DFT results

At the r2SCAN+rVV10 level, the band of the Mo-O stretch of O bonded to Mo and Si (mixed with the Si-O stretch of O bonded to Mo and Si; one mode per cell) at the reacting site after the step O-MoCl4* + SiH4 → O-MoHCl3* + SiH3Cl (earlier: MoCl5 binds at O-H and loses Cl as HCl) on OH-terminated α-cristobalite SiO$_2$(101) with 4.9 single Si-OH groups per nm² (1.6 nm² supercell) (remark: noisy force constants; the product may have lower forms) shows a k$_∥$ (Cartesian, interatomic, along the bond) of 32.0 eV/Å² and a contribution of the assigned motion to the band of 52 %.

According to r2SCAN+rVV10, the band of the symmetric Mo-O stretch of O bonded to In and Mo (one mode per cell) at the reacting site after the step MoO2Cl2 → MoO2Cl* + Cl* on clean bixbyite In$_2$O$_3$(111) (1.8 nm² supercell) (remark: other bonds also changed, which the equation doesn't show; noisy force constants; the product may have lower forms) has a k$_∥$ (Cartesian, interatomic, along the bond) of 38.9 eV/Å².